Within rev-vdW-DF2, SiH<sub>3</sub>SiH<sub>2</sub> on CoSi(100) with mixed Co/Si termination and an iPr-amd precoverage of 1.3 per nm² (1.56 nm² cell, iPr-amd: N,N'-diisopropylacetamidinate) (remark: this method missed its lab check on clean surfaces; the clean surface's cell may differ in width) is found to have a shift in adsorption energy vs. the clean surface (positive if weaker) of -0.11 eV.

an interstitial Ru in p-OSG (SiCOH), CH3/Si = 2/3 (net charge +1, mean of the cells) was studied in PBEsol on r2SCAN geometries (remark: not checked against measurements; the glass is a bond-switching model), where its barrier to diffuse 10 Å from its lowest-energy site equals 0.80 eV.

A Ga atom (bonded to 4 O at 1.83 to 1.86 Å) in amorphous phase of In-Ga-Zn-O with 1:3:2 cation stoichiometry (defect-free, melt-quenched sample 6) was studied in r2SCAN with semicore states (remark: such values missed their lab check; a learned potential made the glass), where its ⁷¹Ga C_Q equals 7.4 MHz.

A Zn atom (neighbours O at 1.93, 1.93, 2.07, 2.09 and 2.26 Å; nearest metal Ga at 2.93 Å; 2.7 Å from the defect) at interstitial H (charge +1; as a hydroxyl; nearest metals In at 2.6 Å, Zn at 2.7 Å, In at 2.8 Å, Zn at 2.9 Å and In at 3.0 Å) in amorphous phase of In-Ga-Zn-O with 1:2:1 cation stoichiometry was studied in r2SCAN meta-GGA (remark: not checked against measurements; a learned potential made the glass; without the cell's charged background, about 0.2 eV higher per unit of positive charge; with the core hole its sign may differ), where its initial-state Zn 1s core-level binding energy shift relative to the Zn average in the defect-free film equals -0.28 eV and its initial-state ΔBE(Zn 1s) vs. the same atom without the defect equals 0.45 eV.